With PET-OMat-S (machine-learned potential), we obtain for tetragonal Co₄GeMn₂Sb (space group P4/mmm) an incompressibility of 173 GPa.

Calculations on hexagonal AlNiTi (space group P6₃/mmc) with HSE06 hybrid DFT yield an incompressibility of 147 GPa.

With r2SCAN meta-GGA, we obtain for KCdCl2Br (space group P4/mmm) an incompressibility of 34 GPa.

Calculations on tetragonal GaNi₅P (space group P4/mmm) with DFT (PBEsol) yield an incompressibility of 212 GPa.

With MACE-MPA-0 (machine-learned potential), we obtain for tetragonal BiCu₃Te₄ (space group I4̄2m) an incompressibility of 40 GPa.

Calculations on monoclinic C₂H₉N₄O₄Bi (space group Cc) with SevenNet-0+D3(BJ) (machine-learned potential) yield an incompressibility of 22 GPa.

Calculations on tetragonal perovskite barium zirconium sulfide with r2SCAN meta-GGA yield an incompressibility of 76 GPa.

Calculations on rhombohedral BaH₃In₃Ra₂Si₃ (space group R3) with r2SCAN meta-GGA yield an incompressibility of 44 GPa.

With PET-OMat-S (machine-learned potential), we obtain for rhombohedral InSc₂Se (space group R3̄m) an incompressibility of 68 GPa.

Calculations on cubic LiNbPbRu (space group F4̄3m) with r2SCAN meta-GGA yield an incompressibility of 152 GPa.

With CHGNet 0.3.0 (machine-learned potential), we obtain for HfScIr2 (space group Fm-3m) (remark: doubtful: the cell is unstable against strain in DFT) an incompressibility of 168 GPa.

Calculations on LiBSe2 (space group I-42d) with DFT (PBEsol) yield an incompressibility of 58 GPa.

With PET-OMat-S (machine-learned potential), we obtain for triclinic F₂FeO₈Sb₂V (space group P1̄) an incompressibility of 67 GPa.

Calculations on orthorhombic ordered Sc₀.₂In₀.₄Ga₀.₄N (space group Imm2) with r2SCAN meta-GGA yield an incompressibility of 159 GPa.

Calculations on cubic AuSn (space group Pm3̄m) with DFT (PBEsol) yield an incompressibility of 93 GPa.

With PET-MAD-S 1.6 (machine-learned potential), we obtain for tetragonal Al₃NbRu₄ (space group I4/mmm) an incompressibility of 201 GPa.